First-principles data

HSE06 gives BeB<sub>2</sub>C<sub>2</sub> (Pmmn) a calculated min. direct gap of 1.67 eV.
r2SCAN, quasi-harmonic to first order predicts that Th<sub>2</sub>N<sub>2</sub>Te (I4/mmm) has a r²SCAN orientation-averaged coefficient of linear thermal expansion at 300 K of 10.0 ×10⁻⁶ K⁻¹, a linear thermal expansivity α averaged from 300 K to 1000 K using the r2SCAN meta-GGA of 10.52 ×10⁻⁶ K⁻¹, a mode-averaged Grüneisen parameter at 300 K calculated with the r²SCAN functional of 1.51 and a thermal pressure coefficient αK_T at 300 K calculated with r²SCAN of 2.39 MPa/K.
r²SCAN gives Cr2GaC (P63/mmc) a shear modulus G of 95 GPa and a Young's modulus E of 234 GPa.
r2SCAN+rVV10 gives Ba6Bi3O2 (I4/mmm) a net magnetic moment μ of 0.00 Bohr magnetons per atom.